Simulation summary

Within transition-state theory on r2SCAN+rVV10, the reaction C7H15F3NSi* → CH2* + C6H13F3NSi* at a full inhibitor layer of (dimethylamino)dimethyl(3,3,3-trifluoropropyl)silane (bound by SiMe2(C2H4CF3)(NMe2) → SiC7H15NF3* + ½ H2; 1.9 per nm²) on bare Ru(0001) (1.57 nm² cell) (remark: this method missed its lab check on layers' densities and losses; with estimated vibrations) is found to have an E$_{a}$(forward, 250 °C) in the Arrhenius rate law of 0.16 eV, a log10 of the forward-reaction A-factor (in 1/s) at 250 °C of 12.7, a log10[k₊ (s⁻¹)] for the forward reaction at 250 °C of 11.2 and a base-10 logarithm of the per-site forward rate in s⁻¹ at 250 °C, assuming no reverse reaction of 11.2. MoCl5 adsorbed on a full inhibitor layer of benzenethiol (bound by PhSH → C6H5S* + ½ H2; 2.0 per nm²) on bare W(110) surface (1.48 nm² surface unit cell) was studied in r2SCAN+rVV10 (remark: the inhibitors move aside, over an unknown barrier), where its minimum Cl(molecule)–W(surface) distance equals 2.49 Å, its minimum Mo(molecule)–W(surface) distance equals 2.51 Å, its Mo height of the precursor above the pristine layer's top heavy atom equals 0.1 Å and its Bader net charge of the adsorbate equals -1.83 e.